First-principles data

We ran rVV10 on ordered Al$_{0.5}$Ga$_{0.5}$Te (space group Cm, no. 8) and found that its volume is 32 Å³/atom.

When GaBP2 (space group P-4m2) (+1.6% uniaxial strain along [100]) is calculated with PBEsol, the energy relative to the unstrained cell is 2.396 meV/atom and the uniaxial stress, positive in tension is 3.219 GPa.

We ran r2SCAN on Hg3ZnSeTe3 (space group Pmm2) and found that its volume is 32 Å³/atom.

When Ba$_2$Cu$_3$S$_5$ (space group Cmmm, no. 65) is calculated with HSE06, the energy of formation is -1.0 eV/atom.

When CeOsSi$_3$ (space group I4mm, no. 107) is calculated with revTPSS, the density of states within about 0.2 eV of the Fermi level is 0.823 states/eV per atom.

We ran vdW-DF3-opt1 on CaAgGa3 (space group I-4m2) (remark: doubtful: it includes the strain energy of another functional's geometry) and found that its energy of formation is -0.4 eV/atom.

We ran PBEsol+DMFT on PtRu (space group Pmma, no. 51) and found that its largest lasting moment of a d shell in the paramagnet is 0.298 μB, its largest instantaneous moment of a d shell is 1.631 μB and its mass enhancement of the quasiparticles is 1.212.

We ran LDA on AsCaClO$_2$ (space group P2$_1$/m, no. 11) and found that its energy of formation is -2.2 eV/atom.

When ordered ZnS$_{0.75}$Te$_{0.25}$ (space group Pmm2, no. 25) is calculated with RS-DDH, the calculated band gap is 2.6 eV.

We ran PBEsol on As$_3$B$_4$Bi$_3$In$_2$ (space group P3m1, no. 156) and found that its energy of formation is 0.5 eV/atom.

When AgBr$_4$Fr$_2$I$_2$Lu (space group I4/mmm, no. 139) is calculated with PET-MAD-S 1.6 (machine-learned potential), the energy of formation is -1.8 eV/atom.

When Cl$_3$LiPb (space group Pm, no. 6) is calculated with TASK, the hole mass (harmonic mean over directions) is 2.999 m_e.